Computed values

With r²SCAN, we obtain for NaBaBiZrO6 (F-43m) a mean atomic volume of 14.4 Å³/atom. With r²SCAN+rVV10, we obtain for Ba2 La1 Pt1 (Amm2) a mean atomic volume of 42.6 Å³/atom. Calculations on Cr1 Nb2 (I4/mmm) with r²SCAN yield a mean atomic volume of 15.9 Å³/atom. Calculations on CaMnTi8(PO4)12 (R-3) with r²SCAN+U yield a mean atomic volume of 12.8 Å³/atom.